First-principles data

formula  symmetry  case  theory  result
monoclinic ordered Zr0.5Ti0.5Se2  P2/m  -  DFT (LDA)  density of electronic states g(E) within roughly 0.2 eV on either side of the Fermi level 0.243 states/eV per atom
orthorhombic intermetallic NbNi5  Cmmm  -  vdW-DF-C09  density of electronic states g(E) within roughly 0.2 eV on either side of the Fermi level 0.870 states/eV per atom
WPt3  P63/mmc  -  DFT-r2SCAN  density of electronic states g(E) within roughly 0.2 eV on either side of the Fermi level 0.564 states/eV per atom
cubic intermetallic Lu3Al  Pm-3m  -  DFT-HSE06  density of electronic states g(E) within roughly 0.2 eV on either side of the Fermi level 0.618 states/eV per atom; average band velocity magnitude at EF 5.406 10⁵ m/s
tetragonal BeCdSi2Bi4  I-4  -  DFT-r2SCAN  density of electronic states g(E) within roughly 0.2 eV on either side of the Fermi level 0.025 states/eV per atom
rhombohedral ordered In0.5Ga0.5Se  R3m  -  DFT (LDA)  density of electronic states g(E) within roughly 0.2 eV on either side of the Fermi level 0.284 states/eV per atom; average band velocity magnitude at EF 7.190 10⁵ m/s
tetragonal yttrium iron silicide (YFe2Si2)  I4/mmm  -  DFT (LDA)  density of electronic states g(E) within roughly 0.2 eV on either side of the Fermi level 0.888 states/eV per atom
cubic intermetallic Sr2AuCu  Fm-3m  -  AM05  density of electronic states g(E) within roughly 0.2 eV on either side of the Fermi level 0.748 states/eV per atom; average band velocity magnitude at EF 5.732 10⁵ m/s; G_Hill 18.98 GPa; Hill Young's modulus EH 48.60 GPa; second-order elastic constant C11 60.50 GPa; second-order elastic constant C12 25.12 GPa
TiMo7  P4/mmm  -  DFT (LDA)  density of electronic states g(E) within roughly 0.2 eV on either side of the Fermi level 0.522 states/eV per atom
ZrAuCuIn  F-43m  on the lattice of ZrIrCuIn  LDA+SOC  density of electronic states g(E) within roughly 0.2 eV on either side of the Fermi level 0.339 states/eV per atom; average band velocity magnitude at EF 6.539 10⁵ m/s
Rh5Cd  P4/mmm  -1.2% uniaxial strain along [110]  HSEsol  density of electronic states g(E) within roughly 0.2 eV on either side of the Fermi level 0.857 states/eV per atom; E_strained − E_unstrained 1.627 meV atom⁻¹; uniaxial stress (+ tensile, − compressive) -3.119 GPa
monoclinic intermetallic NiAg4Sn  C2/m  -  DFT-PBEsol  density of electronic states g(E) within roughly 0.2 eV on either side of the Fermi level 0.397 states/eV per atom; G_Hill 22.90 GPa; Hill Young's modulus EH 64.47 GPa; ν (Hill average) 0.408; longitudinal sound velocity vl (polycrystalline) 3.791 km s⁻¹; isotropic aggregate VS 1.496 km s⁻¹